Simulation summary

compound; symmetry; case; experiment; functional; ionization potential (IP) [eV]
α-quartz SiO2; P3221; (01-11) surface; SiO2 (amorphous): ionisation energy = 9.4 eV; r2SCAN meta-GGA; 8.31
Ra2Ba4Au3Sb3(01-11) surface; No. 164; -; -; r2SCAN+rVV10; 3.03
AlAsO4; P3121; (01-12) surface; -; r2SCAN meta-GGA; 8.16
germanium(IV) fluoride(110) surface; No. 217; -; -; r2SCAN meta-GGA; 10.99
strontium dibromide(110) surface; No. 136; -; -; r2SCAN meta-GGA; 7.14
Cu4PdO5; C2/c; (510) surface; -; r2SCAN meta-GGA; 5.42
RbPO3; P212121; (001) surface; -; r2SCAN meta-GGA; 6.42
Ba4TiIr2O12(10-10) surface; No. 186; -; -; r2SCAN meta-GGA; 3.84